crystal & system & method & remark & Eth (thermochemical, 0 K) [eV] \\
\hline
electron-attachment-induced dissociation of gaseous XeF into F⁻ and a neutral xenon atom & - & r2SCAN-D4//ωB97X-D3(BJ) & not checked against measurements & -2.77 \\
the gas-phase dissociative ionization e⁻ + NiCl2(NCMe) → NiCl(NCMe)⁺ + Cl + 2 e⁻ & NCMe: acetonitrile & PBE0-D3(BJ)//ωB97X-D3(BJ) & not checked against measurements & 10.62 \\
gas-phase dissociative ionization e⁻ + InBr3(PMe3) → InBr2(PMe3) + Br⁺ + 2 e⁻ & - & ωB97M-V//ωB97X-D3(BJ) & not checked against measurements & 15.17 \\
gas-phase dissociative attachment (e + H3PO4 → OH + PO(OH)2⁻) & parent molecule: phosphoric acid & PBE0-D3(BJ)//ωB97X-D3(BJ) & not checked against measurements & 2.76 \\